DFT results

## hexagonal YInO3 (space group P63cm)
r2SCAN+rVV10 results
theoretical Kane energy E_P of the lowest direct interband transition: 2.80 eV

## La2Zn5Sn (space group Cmcm)
DFT-r2SCAN results
hyperbolic bandwidth: 0.00 eV
CIE 1976 a,b chroma: 1
CIELAB lightness: 79
a*: -1
CIE b*: 0.0
lowest principal plasma energy: 1.97 eV

## Ca2TiSnSi2O10 (space group P-1)
DFT-HSE06 results
theoretical bandgap energy: 5.11 eV

## AgMgGaTe3 (space group Cm)
r2SCAN+rVV10 results
atomic volume: 31.4 Å³ per atom

## AgHg2AlSe4 (space group I-42m)
DD-r2SCANH with spin-orbit coupling results
theoretical bandgap energy: 0.97 eV

## CaNi2Ge2 (space group I4/mmm), wavelength: 633, thickness: 10
PBEsol, for the best-conducting or the mean polarisation results
remark: above a zero of ε1 at 2.11 eV that is too damped to count
lowest plasmon energy ħω_p (highest-conductivity or averaged polarization): 15.50 eV

## YbC6 (space group P63/mmc)
time-dependent r2SCAN results
main peak position of the TDDFT energy-loss function: 23.4 eV

## Sm5Zn (space group C2/m)
phonons alone in r2SCAN, at 300 K results
electron mean free path λ at 300 K (r2SCAN, with any SOC correction): 1.6 nm
phonon-limited electrical resistivity at 300 K (r2SCAN, including any spin-orbit correction): 125.54 micro-ohm cm